{"compound": "YLuO3", "space_group": "C2/m", "method": "PBEsol", "atomic volume [A^3/atom]": 12.9}
{"compound": "Ti3Ag", "space_group": "Pm-3m", "system": "(111) surface, 11.7 Å thick", "method": "LDA", "E_vac − EF [eV]": 3.97}